Calculated properties

rhombohedral NaScS2 (space group R-3m, #166), (11-20)-oriented surface, 7.4 Å film by r²SCAN+rVV10 -> valence band maximum below the vacuum level 5.4 eV
LiAgCl2 (space group I-42d), Se substituting for Cl, 1 in 16 by r²SCAN -> avg. dopant–NN distance (4 neighbors) 2.578 Å, ΔV_atom/V_atom -2.837 %
CoPdNi2 (space group P3m1), (11-20) surface, 3.9 Å film by r²SCAN -> magnetic moment 1.0 μB/atom
tetragonal Cs3RbTe2Cl8Br4 (space group P-4m2, #115) by r²SCAN+SOC -> volume 34 Å³ per atom
triclinic Cd4At7Cl (space group P1, #1) by r²SCAN -> hole conductivity effective mass (directional harmonic mean) 0.592 mₑ, Hill-averaged shear modulus G_H 3.91 GPa, E_VRH 9.95 GPa, maximum phonon frequency at Γ (simulation cell) 230.6 cm^-1, energy of mixing ΔE_mix (reference states: CdAt2 and CdCl2, both in space group I-42d) 5.433 meV atom⁻¹, ν_VRH 0.272
orthorhombic PtCu5Zn6 (space group Immm, #71) by GGA-PBEsol (remark: without LO-TO splitting) -> highest Γ-point phonon frequency 220 cm^-1
Cs2PbTe2 (space group C2/c), In substituting for Pb, 1 in 6 by r²SCAN -> net spin magnetic moment per cell 1 Bohr magnetons, maximum site-projected spin moment 0.209 Bohr magnetons
cubic TiNbWAl (space group F-43m, #216), Ti_W^×, 32-atom cell by r²SCAN-L -> density of states within about 0.4 eV of the Fermi energy 0.695 states/eV per atom
perovskite SrSnO3 (space group Pnma, #62), (001)-oriented surface, 8.6 Å film by r²SCAN+D3(BJ) (remark: doubtful: it includes the strain energy of another functional's geometry) -> surface energy 1.6 J/m²
LaIrSn (space group P31m), Zn substituting for Sn, 1 in 9 by r²SCAN -> lattice parameter a 7.479 Å, unit cell dimension c 4.247 Å, avg. dopant–NN distance (12 neighbors) 3.157 Å, ΔV_atom/V_atom -0.803 %
monoclinic AgAsO3 (space group C2/m, #12), (110)-oriented surface, 12.2 Å film by TASK -> valence band maximum below the vacuum level 6.1 eV
cubic CdPo (space group F-43m, #216), (110)-oriented surface, 9.5 Å film by TASK -> valence band maximum below the vacuum level 5.1 eV